LaAlGeO5 (space group C2/c) by DFT (PBEsol) => hole mass (harmonic mean over directions) 2.552 m_e
BaPbCa2SbBiS (space group I4mm) by DFT (r2SCAN) => hole mass (harmonic mean over directions) 0.315 m_e
calcium manganese bromide (Ca2MnBr6) (space group C2/m), atomically thin sheet, 2 layers by HSE12s (remark: doubtful) => hole mass (harmonic mean over directions) 0.925 m_e
Cs2NH5 (space group Cm) by HLE17 => hole mass (harmonic mean over directions) 1.696 m_e
Zr6N6TeS2 (space group P-31m) by WC (remark: doubtful: the gap is so narrow that the bands may be inverted) => hole mass (harmonic mean over directions) 0.410 m_e
potassium rubidium cadmium fluoride (KRbCd2F6) (space group Fm-3m) by DFT (PBEsol) (remark: doubtful) => hole mass (harmonic mean over directions) 0.922 m_e
sodium silver chloride (Na2AgCl3) (space group I4/mmm) by LAK => hole mass (harmonic mean over directions) 0.813 m_e
BPSe4 (space group I-4) by r2SCAN+rVV10 => hole mass (harmonic mean over directions) 0.432 m_e
TaTlRbSBr5 (space group Imm2) by DFT (PBEsol) (remark: doubtful) => hole mass (harmonic mean over directions) 1.157 m_e
Ag3LiSr4Te4F4 (space group I-42m) by DFT (r2SCAN) (remark: doubtful) => hole mass (harmonic mean over directions) 0.553 m_e
Sb2S3, atomically thin sheet by r2SCAN+D4 => hole mass (harmonic mean over directions) 1.824 m_e
MgCd2HgTe4 (space group R3m) by DFT (PBEsol) => hole mass (harmonic mean over directions) 0.092 m_e, shear modulus (Hill average) 13.44 GPa, Young's modulus (Hill average) 36.25 GPa, elastic constant C11 62.47 GPa, elastic constant C12 31.47 GPa
cesium rubidium telluride (CsRbTe3) (space group Cmc21) by DFT (r2SCAN) => hole mass (harmonic mean over directions) 1.256 m_e
WSeS (space group C2/m) by GFN1-xTB (tight binding) (remark: doubtful) => hole mass (harmonic mean over directions) 1.016 m_e
PdSeICl (space group P-1) by r2SCAN+rVV10 => hole mass (harmonic mean over directions) 0.876 m_e
PtSn4S3Se7 (space group Cm) by r2SCAN+rVV10 (remark: doubtful: differences from other cells or methods may come from unequal k-meshes, smearings or other settings) => hole mass (harmonic mean over directions) 0.652 m_e
copper gold aluminum selenide (CuAuAl2Se4) (space group I-4) by DFT (PBEsol) => hole mass (harmonic mean over directions) 0.259 m_e, shear modulus (Hill average) 21.72 GPa, Young's modulus (Hill average) 59.16 GPa, highest zone-centre vibration of the computed cell 361.0 cm⁻¹, Poisson's ratio (Hill average) 0.362, longitudinal speed of sound in a polycrystal 4.160 km/s
Hf2TiSiC4 (space group P3m1) by DFT (r2SCAN) => hole mass (harmonic mean over directions) 3.030 m_e
GeBiTe3 (space group P-31m), atomically thin sheet, 1 layer by DFT (LDA) => hole mass (harmonic mean over directions) 0.690 m_e
scandium indium nitride (Sc2In3N5) (space group R3m) by DFT (LDA) => hole mass (harmonic mean over directions) 0.472 m_e
Bi5SbTe2S7 (space group Cm) by r2SCAN+D3(BJ) => hole mass (harmonic mean over directions) 0.486 m_e, energy of mixing from Bi5SbTe9 and Bi5SbS9 in the Cm structure -7.188 meV/atom
BaCaPb (space group P4/nmm) by TASK (remark: doubtful) => hole mass (harmonic mean over directions) 0.627 m_e
Al4Te4BrClI2 (space group P1) by r2SCAN+rVV10 => hole mass (harmonic mean over directions) 0.703 m_e
VTeI (space group P21/m) by r2SCAN+D3(BJ) => hole mass (harmonic mean over directions) 1.123 m_e, largest spin moment on one atom 2.134 μB
InGaAl4Se6 (space group Cm) by rev-vdW-DF2 => hole mass (harmonic mean over directions) 0.869 m_e, energy of mixing from GaAl2Se3 and InAl2Se3 in the C2/m structure 3.366 meV/atom
Sn4HfS9Se (space group Cm) by SG4 (remark: doubtful) => hole mass (harmonic mean over directions) 0.432 m_e
francium nickel chloride (Fr2NiCl6) (space group Fm-3m) by DFT (PBEsol) (remark: doubtful) => hole mass (harmonic mean over directions) 2.861 m_e
WSTe (space group Imm2), atomically thin sheet, 1 layer by r2SCAN+D3(BJ) => hole mass (harmonic mean over directions) 0.421 m_e
hafnium zirconium selenide (Hf3ZrSe8) (space group R-3m) by r2SCAN+D3(BJ) => hole mass (harmonic mean over directions) 0.278 m_e, shear modulus (Hill average) 18.26 GPa, Young's modulus (Hill average) 46.43 GPa, elastic constant C11 122.7 GPa, elastic constant C12 24.86 GPa, elastic constant C13 8.80 GPa
Rb2SnBr2Cl4 (space group I4/mmm) by HISS (remark: doubtful) => hole mass (harmonic mean over directions) 1.364 m_e
CdKSbCl6 (space group P312) by DFT (PBEsol) (remark: doubtful) => hole mass (harmonic mean over directions) 5.720 m_e
cesium thallium oxide (CsTlO2) (space group C2/m) by rMS-RPBEl (remark: doubtful) => hole mass (harmonic mean over directions) 1.223 m_e